DFT results

SOGGA gives the strontium magnesium nickel fluoride SrMg2NiF8 (P2/m) (remark: doubtful: it includes the strain energy of another functional's geometry) a formation energy of -3.04 eV per atom.
OFR2 predicts that intermetallic Fe3Co4Sn2 (P-3m1) (remark: doubtful: it includes the strain energy of another functional's geometry) has a formation energy of -0.01 eV per atom.